Computed values

Calculations on an O atom (bonded to 1 In and 3 Zn at 1.89 to 2.28 Å) in low-density a-InGaZnO4 model with ρ = 5.24 g·cm⁻³ (no defects, quench #2) with DFT (r2SCAN) (remark: such values missed their lab check; a learned potential made the glass) yield a ¹⁷O NMR quadrupolar coupling parameter C_Q of -2.14 MHz and a quadrupole asymmetry parameter η of 0.72.